DFT results

We ran PBEsol (partly with r²SCAN force constants) + T-matrix and Boltzmann transport on interstitial Na in C (Fd-3m) (charge -1, no free-carrier scattering, 1e20 defects/cm³) (remark: the same calculation in r2SCAN missed its lab check on dopants that give free carriers; from a small supercell, whose images affect the defect strongly) and found that its average rate of phonon scattering by defects at 4 THz from bond-stiffness changes alone is 1.8 ns⁻¹, its average rate of phonon scattering by defects at 6 THz from bond-stiffness changes alone is 12 ns⁻¹, its average rate of phonon scattering by defects at 8 THz from bond-stiffness changes alone is 56 ns⁻¹, its average rate of phonon scattering by defects at 12 THz from bond-stiffness changes alone is 270 ns⁻¹, its average rate of phonon scattering by defects at 16 THz from bond-stiffness changes alone is 230 ns⁻¹ and its average rate of phonon scattering by defects at 24 THz from bond-stiffness changes alone is 220 ns⁻¹.
We ran r²SCAN + T-matrix and Boltzmann transport on Sb on Ga's site in wurtzite GaN (P63mc) (charge +1, 1 unpaired electron, no free-carrier scattering, 1e20 defects/cm³) (remark: this method missed its lab check on dopants that give free carriers; the defect's scattering is probably a little low; leaves out scattering by the defect's spin or reorientation) and found that its average rate of phonon scattering by defects at 1 THz from bond-stiffness changes alone is 10 ns⁻¹, its average rate of phonon scattering by defects at 1.5 THz from bond-stiffness changes alone is 350 ns⁻¹, its average rate of phonon scattering by defects at 2 THz from bond-stiffness changes alone is 250 ns⁻¹, its average rate of phonon scattering by defects at 3 THz from bond-stiffness changes alone is 80 ns⁻¹, its average rate of phonon scattering by defects at 4 THz from bond-stiffness changes alone is 65 ns⁻¹ and its average rate of phonon scattering by defects at 6 THz from bond-stiffness changes alone is 41 ns⁻¹.
We ran PBEsol (partly with r²SCAN force constants) + T-matrix and Boltzmann transport on a copper dopant on a boron site in zinc-blende BP (q = -2, defect density 1×10²⁰ cm⁻³, without phonon-carrier scattering) (remark: the same calculation in r2SCAN missed its lab check on dopants that give free carriers; from a small supercell, whose images affect the defect strongly) and found that its average rate of phonon scattering by defects at 1.5 THz from bond-stiffness changes alone is 0.053 ns⁻¹, its average rate of phonon scattering by defects at 2 THz from bond-stiffness changes alone is 0.17 ns⁻¹, its average rate of phonon scattering by defects at 3 THz from bond-stiffness changes alone is 0.92 ns⁻¹, its average rate of phonon scattering by defects at 4 THz from bond-stiffness changes alone is 3.6 ns⁻¹, its average rate of phonon scattering by defects at 6 THz from bond-stiffness changes alone is 100 ns⁻¹ and its average rate of phonon scattering by defects at 8 THz from bond-stiffness changes alone is 120 ns⁻¹.
When a Ni<sub>i</sub> center in bixbyite In<sub>2</sub>O<sub>3</sub> (+4 charge state, 1 × 10²⁰ defects per cm³, excluding phonon scattering by free carriers) is calculated with PBEsol (partly with r²SCAN force constants) + T-matrix and Boltzmann transport (remark: the same calculation in r2SCAN missed its lab check on dopants that give free carriers; the defect's scattering is probably a little low), the average rate of phonon scattering by defects at 0.5 THz from bond-stiffness changes alone is 0.68 ns⁻¹, the average rate of phonon scattering by defects at 1 THz from bond-stiffness changes alone is 11 ns⁻¹, the average rate of phonon scattering by defects at 1.5 THz from bond-stiffness changes alone is 58 ns⁻¹, the average rate of phonon scattering by defects at 2 THz from bond-stiffness changes alone is 240 ns⁻¹, the average rate of phonon scattering by defects at 3 THz from bond-stiffness changes alone is 170 ns⁻¹ and the average rate of phonon scattering by defects at 4 THz from bond-stiffness changes alone is 180 ns⁻¹.
We ran HSE06 (partly with r²SCAN force constants) + T-matrix and Boltzmann transport on a Ca<sub>Ga</sub> center in rhombohedral zinc indium gallium oxide (ZnInGaO<sub>4</sub>) (No. 160) (ordered approximant, net defect charge -1 e, 1×10²⁶ defects/m³, e-ph scattering omitted) (remark: the same calculation in r2SCAN missed its lab check on dopants that give free carriers; the defect's scattering is probably a little low; the real, disordered material conducts heat much less well) and found that its average rate of phonon scattering by defects at 1.5 THz from bond-stiffness changes alone is 0.73 ns⁻¹ and its average rate of phonon scattering by defects at 2 THz from bond-stiffness changes alone is 4.9 ns⁻¹.
We ran PBEsol (partly with r²SCAN force constants) + T-matrix and Boltzmann transport on a Br<sub>O</sub> center in β-Ga<sub>2</sub>O<sub>3</sub> (3-fold O site, two of its bonds to octahedral Ga, q = +1, without phonon-carrier scattering, defect density 1e20 cm⁻³) (remark: the same calculation in r2SCAN missed its lab check on dopants that give free carriers; the defect's scattering is probably a little low; the longest shear waves are probably too slow) and found that its average rate of phonon scattering by defects at 1 THz from bond-stiffness changes alone is 0.39 ns⁻¹.
We ran PBEsol (partly with r²SCAN force constants) + T-matrix and Boltzmann transport on a Mo<sub>In</sub> center in zinc blende InAs (defect charge +1, spin moment 2 μ<sub>B</sub>, concentration 1·10²⁰ cm⁻³, neglecting scattering by free electrons and holes) (remark: the same calculation in r2SCAN missed its lab check on dopants that give free carriers; the defect's scattering is probably a little low; leaves out scattering by the defect's spin or reorientation; the host's gap nearly or wholly closes in this functional) and found that its average rate of phonon scattering by defects at 0.5 THz from bond-stiffness changes alone is 0.072 ns⁻¹, its average rate of phonon scattering by defects at 1 THz from bond-stiffness changes alone is 4.6 ns⁻¹, its average rate of phonon scattering by defects at 1.5 THz from bond-stiffness changes alone is 41 ns⁻¹ and its average rate of phonon scattering by defects at 2 THz from bond-stiffness changes alone is 42 ns⁻¹.
When an O<sub>Te</sub> center in zinc blende ZnTe (neutral, O relaxed off-center, defect concentration 1 × 10²⁰ cm⁻³) is calculated with r²SCAN + T-matrix and Boltzmann transport (remark: this method missed its lab check), the average rate of phonon scattering by defects at 0.5 THz from bond-stiffness changes alone is 0.45 ns⁻¹, the average rate of phonon scattering by defects at 1 THz from bond-stiffness changes alone is 36 ns⁻¹, the average rate of phonon scattering by defects at 1.5 THz from bond-stiffness changes alone is 45 ns⁻¹ and the average rate of phonon scattering by defects at 2 THz from bond-stiffness changes alone is 78 ns⁻¹.
We ran r²SCAN + T-matrix and Boltzmann transport on a Ti<sub>i</sub> center in 4H-SiC (4H polytype, charge state +2, spin S = 2/2, scattering by free carriers excluded, 1·10²⁰ defects per cm³) (remark: this method missed its lab check on dopants that give free carriers; the defect's scattering is probably a little low; leaves out scattering by the defect's spin or reorientation) and found that its average rate of phonon scattering by defects at 2 THz from bond-stiffness changes alone is 0.078 ns⁻¹, its average rate of phonon scattering by defects at 3 THz from bond-stiffness changes alone is 0.46 ns⁻¹, its average rate of phonon scattering by defects at 4 THz from bond-stiffness changes alone is 1.7 ns⁻¹, its average rate of phonon scattering by defects at 6 THz from bond-stiffness changes alone is 19 ns⁻¹, its average rate of phonon scattering by defects at 8 THz from bond-stiffness changes alone is 110 ns⁻¹ and its average rate of phonon scattering by defects at 12 THz from bond-stiffness changes alone is 170 ns⁻¹.
We ran r²SCAN + T-matrix and Boltzmann transport on Ti on Ga's site in zinc-blende GaAs (F-43m) (neutral, 1 unpaired electron, 1e20 defects/cm³) (remark: this method missed its lab check; leaves out scattering by the defect's spin or reorientation) and found that its average rate of phonon scattering by defects at 0.5 THz from bond-stiffness changes alone is 0.068 ns⁻¹, its average rate of phonon scattering by defects at 1 THz from bond-stiffness changes alone is 1.4 ns⁻¹, its average rate of phonon scattering by defects at 1.5 THz from bond-stiffness changes alone is 13 ns⁻¹, its average rate of phonon scattering by defects at 2 THz from bond-stiffness changes alone is 73 ns⁻¹, its average rate of phonon scattering by defects at 3 THz from bond-stiffness changes alone is 34 ns⁻¹ and its average rate of phonon scattering by defects at 4 THz from bond-stiffness changes alone is 2.6 ns⁻¹.
When a Fe<sub>i</sub> center in wurtzite InN (defect charge +2, spin moment 4 μ<sub>B</sub>, concentration 1·10²⁰ cm⁻³, neglecting scattering by free electrons and holes) is calculated with r²SCAN + T-matrix and Boltzmann transport (remark: this method missed its lab check on dopants that give free carriers; the defect's scattering is probably a little low; leaves out scattering by the defect's spin or reorientation), the average rate of phonon scattering by defects at 0.5 THz from bond-stiffness changes alone is 0.011 ns⁻¹, the average rate of phonon scattering by defects at 1 THz from bond-stiffness changes alone is 0.25 ns⁻¹, the average rate of phonon scattering by defects at 1.5 THz from bond-stiffness changes alone is 1.9 ns⁻¹, the average rate of phonon scattering by defects at 2 THz from bond-stiffness changes alone is 12 ns⁻¹, the average rate of phonon scattering by defects at 3 THz from bond-stiffness changes alone is 81 ns⁻¹ and the average rate of phonon scattering by defects at 4 THz from bond-stiffness changes alone is 81 ns⁻¹.